DFT results

formula	symmetry	case	method	remark	result
HfTi$_{2}$B$_{4}$	Immm, orthorhombic	titanium-site vanadium, 1 in 10	HISS	-	density of states within about 0.4 eV of the Fermi energy 0.200 states/eV per atom
Mg$_{2}$LaPt$_{2}$	I4/mmm, tetragonal	(100)-oriented surface, 8.1 Å film	HSE06	doubtful: it includes the strain energy of another functional's geometry	surface energy σ 1.09 J m-2